HISS run on oxygen vacancy with incorporated nitrogen near the interface of amorphous SiO2 on amorphous InGaZnO4, model 2, d_int = 0.5 Å (in a-InGaZnO4, from interface #2) (remark: one site in one model; the glass itself may hold the carrier; includes a wider rearrangement of the stack; an unsure charge correction; the same calculation in HSE06 missed its lab check) finished: transition level above valence band of amorphous InGaZnO4 (+5/+4) = 0.78 eV